Calculations on La2Sr2S3OCl2 in Pm, monoclinic with DFT (r2SCAN) (remark: without LO-TO splitting) yield a highest Γ-point phonon frequency of 411 1/cm.